Simulation summary

r2SCAN+rVV10 gives a 4-layer-thick MoSe$_2$ nanosheet with an AbA BcB CaC AcA stacking pattern (registry given bottom first, anions in caps) an out-of-plane distance between the interfacial atomic planes of layers 1 and 2 from the bottom of 3.251 Å, an out-of-plane distance between the interfacial atomic planes of layers 2 and 3 from the bottom of 3.245 Å and an out-of-plane distance between the interfacial atomic planes of layers 3 and 4 from the bottom of 3.254 Å. optB86b-vdW gives a stack of MoSe2, WSe2 and WSe2 (bottom to top) in AbA BcB AbA stacking (stacking written from the bottom layer up, anion sites capitalized, lattice mismatch fully accommodated by strain) (remark: not checked against measurements) an out-of-plane distance between the interfacial atomic planes of layers 1 and 2 from the bottom of 3.184 Å and an out-of-plane distance between the interfacial atomic planes of layers 2 and 3 from the bottom of 3.198 Å. rev-vdW-DF2 predicts that a 5-layer stack of WSe2 in AbA BaB AcA CaC AcA stacking (registry given bottom first, anions in caps) (remark: not checked against measurements) has an out-of-plane distance between the interfacial atomic planes of layers 1 and 2 from the bottom of 3.178 Å, an out-of-plane distance between the interfacial atomic planes of layers 2 and 3 from the bottom of 3.187 Å, an out-of-plane distance between the interfacial atomic planes of layers 3 and 4 from the bottom of 3.178 Å and an out-of-plane distance between the interfacial atomic planes of layers 4 and 5 from the bottom of 3.178 Å. r2SCAN+rVV10 gives 5L MoS$_2$ (AbA/CaC/AbA/CaC/AbA stacking) (registry given bottom first, anions in caps) an out-of-plane distance between the interfacial atomic planes of layers 1 and 2 from the bottom of 3.103 Å, an out-of-plane distance between the interfacial atomic planes of layers 2 and 3 from the bottom of 3.093 Å, an out-of-plane distance between the interfacial atomic planes of layers 3 and 4 from the bottom of 3.093 Å and an out-of-plane distance between the interfacial atomic planes of layers 4 and 5 from the bottom of 3.103 Å.